First-principles data

formula, symmetry, method, energy of formation [eV/atom]
BeTa4Te4, Pbam, rev-vdW-DF2, -0.33
AlSe, R3m, HSE06+D3, -0.78